Simulation summary

Q: What does HSE06 give for a neutral Pd vacancy in SrPd4Ag (F-43m) (24-atom cell)?
A: The mean density of states in a window of roughly ±0.4 eV centred on E_F is 0.491 states/eV per atom.

Q: What does HSE06 give for Pd substituting for Co in Ta2Co (I4/mcm) (1 in 8) (remark: doubtful: the average over energy may be far from the value at the Fermi level itself, and can even change the other way)?
A: The mean density of states in a window of roughly ±0.4 eV centred on E_F is 0.643 states/eV per atom.